DFT results

| Formula | Case | Method | Remark | Result |
|---|---|---|---|---|
| bilayer of α-In2Se3 (fourfold side down) on α-In2Se3 (fourfold side up) midway between AcBbA BcCaB and AcBbA CaAbC stacking | biaxial strain ε = +1%, site order: bottom to top, uppercase = anion | rev-vdW-DF2 | not checked against measurements; a layer's own planes slip at some shifts, so it may keep its form only by symmetry; sensitive to the choice of valence shells | energy relative to AcBbA BcCaB stacking 21.85 meV per unit cell; interlayer spacing between the facing atomic planes 3.155 Å |
| a bilayer of α-In2Se3-type Ga2S3 (fourfold side down) on α-In2Se3-type Ga2S3 (fourfold side up) midway between AcBbA BcCaB and AcBbA CaAbC stacking | sites lettered from the bottom, anions in capitals | DFT-LDA | not checked against measurements | energy relative to AcBbA BcCaB stacking 13.92 meV per unit cell; interlayer spacing between the facing atomic planes 3.160 Å |
| bilayer of α-In2Se3-type In2S3 (fourfold side down) on α-In2Se3-type In2S3 (fourfold side up) with its upper layer shifted 5/12 of the cell's long diagonal from AcBbA AbBcA stacking | sites lettered from the bottom, anions in capitals, AcBbA BcCaB is at 1/3 | r2SCAN+rVV10 | not checked against measurements; a layer's own planes slip at some shifts, so it may keep its form only by symmetry | energy relative to AcBbA BcCaB stacking 10.21 meV per unit cell; interlayer spacing between the facing atomic planes 3.083 Å; electrostatic potential step (vacuum above minus below) 17.5 mV |